- MnS (manganese sulfide) (space group #186): hybrid DFT (HSE06) magnetic moment per atom 0.00 Bohr magnetons per atom
- Ba5Zr5Ge2S19 (space group #11): r2SCAN+rVV10 magnetic moment per atom 0.00 Bohr magnetons per atom